DFT results

At the rev-vdW-DF2 level, a 2D sheet of MoVSe4 (Pm, monoclinic) (1-layer-thick film) shows an average DOS within approximately ±0.2 eV of the Fermi level of 0.664 states/eV per atom.

At the r2SCAN+SOC level, Y3AsS2 (P-3m1) shows an average DOS within approximately ±0.2 eV of the Fermi level of 0.363 states/eV per atom.

At the LDA level, the W2MoCo3(110) surface (Pmm2, orthorhombic) (4.3 Å thin film) shows an average DOS within approximately ±0.2 eV of the Fermi level of 1.151 states/eV per atom.

At the r²SCAN level, the (110) surface of SrY4Rh5 (P4/mmm) (7.2 Å film) (remark: doubtful) shows an average DOS within approximately ±0.2 eV of the Fermi level of 0.664 states/eV per atom.

According to LDA, AuIn (P63/mmc) has an average DOS within approximately ±0.2 eV of the Fermi level of 0.418 states/eV per atom and an average Fermi velocity of 10.34 10⁵ m/s.

At the r²SCAN level, the L12 VPd3(111) surface (4.4 Å thin film) (remark: doubtful) shows an average DOS within approximately ±0.2 eV of the Fermi level of 0.764 states/eV per atom and a near-EF spin polarization of 65.63 %.

At the GGA-PBEsol level, RuIr2Co2 (R-3m, rhombohedral) shows an average DOS within approximately ±0.2 eV of the Fermi level of 1.250 states/eV per atom, a near-EF spin polarization of -10.32 %, a G_Hill of 183.8 GPa, a Hill Young's modulus EH of 458.0 GPa, a stiffness matrix element C11 of 601.6 GPa and a stiffness matrix element C12 of 189.8 GPa.

According to GGA-PBEsol, Ir2CoZn (I-4m2, tetragonal) has an average DOS within approximately ±0.2 eV of the Fermi level of 0.855 states/eV per atom, an average Fermi velocity of 3.080 10⁵ m/s, a G_Hill of 118.7 GPa, a Hill Young's modulus EH of 312.3 GPa, a stiffness matrix element C11 of 377.0 GPa and a stiffness matrix element C12 of 232.3 GPa.

At the HSEsol level, Sr6GeN2 (C2/m, monoclinic) shows an average DOS within approximately ±0.2 eV of the Fermi level of 0.422 states/eV per atom.

At the v2-sregTM level, the Ti2AgAl3(010) surface (Cmmm, orthorhombic) (12.4 Å thin film) shows an average DOS within approximately ±0.2 eV of the Fermi level of 0.716 states/eV per atom.

According to WC, the Ru3Ir(100) surface (Pmmn, orthorhombic) (8.5 Å thin film) has an average DOS within approximately ±0.2 eV of the Fermi level of 1.139 states/eV per atom.

According to HSE, the Y6N5F(010) surface (C2/m, monoclinic) (5.2 Å thin film) has an average DOS within approximately ±0.2 eV of the Fermi level of 0.474 states/eV per atom.

At the HSE12s level, the Ti2Si(100) surface (I4/mcm, tetragonal) (15.2 Å thin film) shows an average DOS within approximately ±0.2 eV of the Fermi level of 0.458 states/eV per atom.

At the HSE level, the YbPt2B(11-20) surface (P6_222, hexagonal) (8.9 Å thin film) shows an average DOS within approximately ±0.2 eV of the Fermi level of 0.292 states/eV per atom.

According to TM, the TaWN(11-20) surface (P3m1, trigonal) (7.6 Å thin film) has an average DOS within approximately ±0.2 eV of the Fermi level of 0.638 states/eV per atom.

At the r²SCAN level, the Y5Te(110) surface (P4/mmm, tetragonal) (10.7 Å thin film) shows an average DOS within approximately ±0.2 eV of the Fermi level of 1.425 states/eV per atom.